Simulation summary

Lu2Si2S7 (C2/m, monoclinic) by r2SCAN meta-GGA -> volume 24 Å³ per atom